Formula	Symmetry	Functional	ε1 at 633 nm	Imaginary part of the dielectric constant at a wavelength of 633 nm
AlAu5Sc4	P4/mmm, #123	DFT (r2SCAN)	-6.5	10
GaIrMn2	P4/mmm, #123	DFT (r2SCAN)	1.3	20
Sr2PdZn3Ga4	P-4m2	DFT (r2SCAN)	-13	14
Pt2Rh3Ru4	C2/m, #12	DFT (r2SCAN)	-34	40